Simulation summary

Crystal, Space group, System, Theory, Result
Sr2CeO4, Pbam, -, r2SCAN+rVV10, ΔE_f -3.39 eV/atom
orthorhombic La4O4Se2S, "Amm2, no. 38", -, r2SCAN, r2SCAN-calculated ε_inf 6.61
orthorhombic La3InTe6, "Cmc21, no. 36", (221) face, r2SCAN+rVV10, surface energy γ 0.50 J m⁻²
MgSnP2, I-42d, -, Boltzmann equation in the hybrid HSE06, "proportion of lattice thermal conductivity due to interband phonon tunnelling at 300 K (Boltzmann transport, HSE06) 0.63 %; ratio of maximum to minimum directional lattice thermal conductivity at 300 K from the Boltzmann transport equation with HSE06 1.17; phonon thermal conductivity κ_ph in the direction where it is lowest, from the Boltzmann equation with HSE06 at 300 K 19.20 W/m-K; avg. phonon linewidth/frequency (300 K, BTE, HSE06) 0.72 %; κ_l,avg (HSE06, T = 300 K) 20.3 W/m-K"
tetragonal Mg2HgZnSe4, "I-42m, no. 121", -, r2SCAN+rVV10, magnetic moment 0.00 μ_B/atom
rhombohedral CdAlSbTe, "R3m, no. 160", -, HSE06, calculated bandgap energy 1.75 eV
InGa3O6, Cm, (100) surface, r2SCAN, surface energy γ 0.63 J m⁻²
triclinic Gd3CuO6, "P-1, no. 2", temperature: 300, Boltzmann equation in r2SCAN+U, "mode-averaged phonon linewidth normalized by frequency at 300 K in r2SCAN with a Hubbard U correction 2.6 %; coherence fraction κ_C/κ_L at 300 K (r2SCAN+U, BTE) 13.19 %"